r2SCAN+rVV10 with HSE06 band edges gives the Pm-3m ZrIr3(111)/P4/ncc Sr3SiO5(110) contact (remark: this method failed a lab check: a barrier's change between two metals on one substrate) a Schottky barrier height for electrons of 3.61 eV and a Schottky barrier height for holes of 2.00 eV.